Calculated properties

Within DFT-HSE06, PtPdTe3Se (P3m1) is found to have a DOS near E_F (about ±0.2 eV) of 0.281 states/eV per atom.
Within PET-OMat-S (machine-learned potential), FeIn4 intermetallic (Im-3m, No. 229) is found to have a ΔE_f of 0.06 eV per atom.
Fe2Co7 intermetallic (P-31m, No. 162) was studied in EAM (force field), where its atomic volume equals 11.2 Å³ per atom.
Within DFT (LDA), Li2SiSO6 (R3) is found to have a harmonic average of the effective mass of holes over crystal directions of 3.051 m₀.